First-principles data

compound & space group & case & theory & remark & ΔE_sub [eV] \\
\hline
MoPO₅ & P4/n, no. 85 & Sn substitutional on P (SnP), 1 in 4 & DFT (PBEsol) & doubtful & 3.66 \\
Mg₅Se₂Te₃ & C2/m, no. 12 & In substitutional on Mg (InMg) (site 3 of 3), 1 in 15 & WC & doubtful: it includes the strain energy of another functional's geometry & 1.67 \\
LiAc4HgGe2 & R-3m & Mg substituting for Hg, 1 in 4 & PET-OMat-S (machine-learned potential) & - & 0.97 \\
PtSeTe & P3m1 & Br substituting for Te, 1 in 9 & PET-MAD-S 1.6 (machine-learned potential) & doubtful: it relaxed to a cell whose proportions differ from the given one's by over 8% & 0.46 \\
strontium disulfide & I4/mcm, no. 140 & P substitutional on S (PS), 1 in 16 & DFT (PBEsol) & doubtful & 1.66 \\
KBa2AsBr2 & Amm2 & Sr substituting for Ba, 1 in 8 & DFT (PBEsol) & doubtful: it includes the strain energy of another functional's geometry & 0.11 \\
beta-titanium(III) chloride & - & Mn substitutional on Ti (MnTi), 1 in 6 & DFT (PBE) & doubtful: it includes the strain energy of another functional's geometry & 1.46 \\
vanadium cobalt silicide VCoSi & F4̄3m, no. 216 & Ge substitutional on Si (Ge_Si), 1 in 8 & PET-OMat-S (machine-learned potential) & - & 0.49 \\
LiInAsCl & R3m & Se substituting for Cl, 1 in 7 & PBEsol+D3(BJ) & doubtful: it includes the strain energy of another functional's geometry & 1.88 \\
Si3CGe2 & P3m1 & Sb substituting for Si (next to 1 C), 1 in 12 & PET-OMAD-S (machine-learned potential) & - & 1.72 \\
magnesium gallium aluminum oxide Mg₃GaAlO₆ & R3m, no. 160 & N substitutional on O (NO) (site 4 of 6), 1 in 24 & revPBE+D3(BJ) & doubtful: it includes the strain energy of another functional's geometry & 4.06 \\
indium gallium aluminum antimonide In₃Ga₂AlSb₆ & P3m1, no. 156 & Sn substitutional on In (SnIn) (site 3 of 3), 1 in 9 & MACE-MPA-0 (machine-learned potential) & - & 0.47 \\